Calculations on C substituting for O (next to 2 Zr) in Ruddlesden-Popper Ba2ZrO4 (I4/mmm) (1 in 20) with LDA yield a net spin moment of the cell of 2 μB. With PBEsol, we obtain for the (110) surface of CuSnSbSe3 (P21/m) (10.7 Å film) a surface energy of 0.27 J/m².